Calculated properties

| crystal | system | functional | remark | thermodynamic charge transition level ε(0/-1) referenced to the In₀.₅Ga₀.₅As valence band maximum [eV] |
|---|---|---|---|---|
| As DB (neighbors: 2 Ga, 1 In) with F added, close to the interface between Al₂O₃ and In₀.₅Ga₀.₅As(110) | d = 1.0 Å from interface 2 into In₀.₅Ga₀.₅As, lower In₀.₅Ga₀.₅As(110)/Al₂O₃ interface | HSE | one site in one model; a metastable level; a lower structure may be missing; the passivant also bonds to other atoms; the passivant doesn't stay bonded at the defect; the defect moves or rebonds away from this site; its depth differs with its charge; this method missed its lab check | 0.36 |